{"compound": "4H-silicon carbide", "system": "B–Cl defect pair (B_C–Cl_C), 4H polytype, charge +2, Cs symmetry, local vibrational mode: the only one, mainly a stretch of Si-B", "method": "r2SCAN", "remark": "may lie within the host's longitudinal optical band", "Δω_harm (¹¹B→¹⁰B at defect B) [1/cm]": 31.8, "harmonic frequency shift on substituting ³⁰Si for ²⁸Si at a neighboring site 1.85 Å from the defect B atom [1/cm]": -4.1}
{"compound": "P substituting for Cu at the (211) twin boundary in θ-CuAl2", "system": "solute coverage of 1.36 nm⁻²", "method": "LAK + Landauer transport", "remark": "the same calculation in r2SCAN missed its lab check on pure metals' clean boundaries; may include another fault beside the boundary; may not be converged", "Δγ_GB (specific resistance change from the clean GB) [fΩ m²]": 0.060, "RA [fΩ m²]": 1.01, "mean electron reflectivity [%]": 48.5, "area-normalised Landauer conductance, G/A [×10¹⁵ S/m²]": 0.4809}
{"compound": "hydrogen-terminated Si(001)-2×1 surface", "system": "reaction GeH4(g) + H* → GeH3* + H2(g) (exchange with a surface group; the molecule's Ge atom gives one of its own H atoms to the leaving group, and takes the surface's) at a surface Ge atom next to Si, in-plane supercell area 2.36 nm²", "method": "r²SCAN+rVV10", "ZPE(TS) − ZPE(adsorbed state) [eV]": -0.12, "zero-point energy correction to the transition-state energy relative to the separated reactants [eV]": -0.09, "zero-point vibrational energy (ZPVE) correction to the adsorption energy of the reactant before it reacts [eV]": 0.03, "ZPE correction to the reaction energy, separated reactants → separated products [eV]": -0.10}
{"compound": "zinc-blende ZnS", "system": "Ge atom occupying a Zn lattice site, lowest-energy structure taken separately for each charge", "method": "HSE06", "remark": "not checked against measurements", "one third of the trace of the isotropic elastic dipole tensor, Tr(P)/3, in the +2 charge state with the Fermi energy at the valence-band edge (positive if the defect expands the lattice) [eV]": 4.8}
{"compound": "dissociation of adsorbed TiI₂ into TiI* and I* on Si-terminated C54 TiSi₂(111)", "method": "r²SCAN+rVV10//rev-vdW-DF2", "remark": "this method puts whole depositions too far uphill", "energy change of the surface reaction, each species adsorbed on its own [eV]": 0.15}
{"compound": "rutile germania", "space_group": "P4₂/mnm", "system": "F–vacancy defect pair (F_O–V_Ge), charge -2, spin 1/2, about Cs symmetry, nucleus: Ge with 6 O at 1.75 to 1.98 Å, 4.32 Å from the atom with the most spin", "method": "PBEsol on HSE06 geometries", "⁷³Ge quadrupolar coupling constant [MHz]": 23.8, "Voronoi spin population of the atom [electrons]": -0.001}
{"compound": "gas-phase reaction WF6 + Si(CH3)(OSiH3)3 → W(CH3)F5 + SiF(OSiH3)3", "system": "second reactant: a molecular model of a methyl; surface modeled: a low-k organosilicate", "method": "transition-state theory with Eckart tunneling on ωB97M-V//ωB97X-D3(BJ)", "remark": "not checked against measurements", "log10 k_HPL at 100 °C (k in cm³/molecule/s)": -46.6, "log10 k_HPL at 200 °C (k in cm³/molecule/s)": -40.2, "log10 k_HPL at 300 °C (k in cm³/molecule/s)": -36.0, "log10 k_HPL at 400 °C (k in cm³/molecule/s)": -33.0}
{"compound": "an interstitial H2 molecule in amorphous In-Zn oxide (In:Zn = 1:3)", "system": "mean over sites beside voids", "method": "HISS + transition-state theory with r²SCAN prefactors", "remark": "a learned potential made the glass; not checked against measurements", "log10 of the per-second rate, lowest barrier, for H₂ → metal-site H + hydroxyl at charge 0 and 100 °C": 7.4, "log10 of the per-second rate, lowest barrier, for H₂ → metal-site H + hydroxyl at charge 0 and 250 °C": 8.7, "log10 of the per-second rate, lowest barrier, for H₂ → metal-site H + hydroxyl at charge 0 and 400 °C": 9.5}
{"compound": "amorphous InGaO_x (In/Ga = 1/1)", "system": "O atom (neighbours In at 2.09 Å (which has 6 O), In at 2.10 Å (6 O), In at 2.13 Å (5 O)), defect-free quenched configuration #3, spectral broadening 1 eV, measured ZnO peak used as the energy calibration standard", "method": "r²SCAN with half a core hole", "remark": "such values missed their lab check; a learned potential made the glass", "photon energy at which the O K-edge absorption cross section first reaches 0.25 Mb [eV]": 531.28, "spectral centroid E_c of the oxygen K-edge absorption in the range 528 to 548 eV [eV]": 538.42, "O K-edge XANES peak energy (peak 1 of 2) [eV]": 533.1, "energy of the 2nd of 2 peaks in the O K-edge XANES [eV]": 536.3}
{"compound": "amorphous indium gallium zinc oxide with an atomic ratio of In:Ga:Zn = 4:2:3", "system": "O atom (bonded to 3 In and 1 Zn; 2.63 Å from the defect) at interstitial H (charge -1; as H on metal; nearest metals In at 1.9 Å, In at 1.9 Å, Ga at 2.8 Å, Ga at 2.9 Å and In at 3.2 Å)", "method": "LAK on r²SCAN geometries", "remark": "such values missed their lab check; a learned potential made the glass; usually not the lowest form at this charge", "C_Q (e²qQ/h) of ¹⁷O [MHz]": -1.62}
{"compound": "C vacancy with 4 N in place of 4 Si beside it near the interface of SiO2 on the polar faces of 4H-SiC", "system": "3.8 Å from the SiO₂/4H-SiC(0001) Si-face interface (interface 1), on the 4H-SiC side", "method": "HSE06", "remark": "one site in one model; this method missed its lab check", "isotropic N-14 hyperfine coupling constant of the atom with the largest spin density, charge state +3 [MHz]": 41.8}
{"compound": "NaCl-type AlN with Er substituting 8.33% of the cations", "system": "σ = 0, single SQS configuration, Al₄₄Er₄N₄₈", "method": "LDA", "remark": "not checked against measurements", "unit-cell edge length a [angstrom]": 4.100}